Calculated properties

Task: estimate the r2SCAN meta-GGA result for Ir7Nb5 in Pmm2 ((001) plane strained biaxially by +2.4%).
Answer: longest Ir bond length in the first coordination shell 2.992 Å and strain perpendicular to the (001) plane -1.976 %

Q: What does DFT (PBEsol) give for TiRh5Ni2 in I4/mmm?
A: The D(E) averaged from about 0.2 eV below to about 0.2 eV above EF is 1.302 states/eV per atom.

Task: estimate the rVV10 result for Nb2Re2S7Te in Pm (uniaxial [010] strain of +1%).
Answer: cell volume per atom 20 Å^3/atom

Task: estimate the rev-vdW-DF2 result for ReS8TaW2 in Cm (uniaxial [001] strain of +1%).
Answer: D(E) averaged from about 0.4 eV below to about 0.4 eV above EF 0.373 states/eV per atom, strain energy Es 1.014 meV atom⁻¹ and longitudinal stress in uniaxial tension (+) or compression (−) 1.907 GPa

Task: estimate the HSE06 hybrid DFT result for Al5Ru6Si in Cmmm.
Answer: D(E) averaged from about 0.4 eV below to about 0.4 eV above EF 0.534 states/eV per atom

Task: estimate the MACE-MPA-0 (machine-learned potential) result for Al3CuNiPdZr3 in P-6 ((11-20) plane strained biaxially by -0.75%).
Answer: strain energy Es 0.998 meV atom⁻¹ and mean in-plane stress σ∥ (positive = tensile) -1.278 GPa

Q: What does DFT (PBEsol) give for N2OZr2 in I4/mmm?
A: The cell volume per atom is 18 Å^3/atom.

Task: estimate the DFT (PBEsol) result for Si2Te3 in P1.
Answer: D(E) averaged from about 0.2 eV below to about 0.2 eV above EF 0.356 states/eV per atom

Q: What does PET-OMAD-S (machine-learned potential) give for WTiSi2C4 in P3m1 (P3m1 order with 30% unlike pairs)?
A: The Voigt–Reuss–Hill shear modulus is 75.92 GPa, the modulus of elasticity (Hill average) is 202.5 GPa, the C11 is 338.1 GPa, the C12 is 129.7 GPa, the C13 is 123.4 GPa and the C33 is 398.3 GPa.

Task: estimate the DFT (PBEsol) result for AgAs2AuK2Rb2 in Pm.
Answer: calculated Eg^dir 1.073 eV

Task: estimate the r2SCAN meta-GGA result for HfNiO6Sr2 in P4/mmm ((110) plane strained biaxially by -0.75%).
Answer: highest spin magnetic moment among all atomic sites 0.640 Bohr magnetons, strain energy Es 1.560 meV atom⁻¹ and mean in-plane stress σ∥ (positive = tensile) -2.481 GPa

Task: estimate the DFT (PBEsol) result for Sc3Fe2Mn6Ni in R-3m.
Answer: calculated band gap 0.0 eV